* RbAsF6 (R-3), at 3 GPa: GW (G0W0 from PBE) calculated bandgap 9.83 eV
* TiNbMoSi6 (P2), +2.4% biaxial strain in the (001) plane: PET-OMAD-S (machine-learned potential) volume 14.3 A^3/atom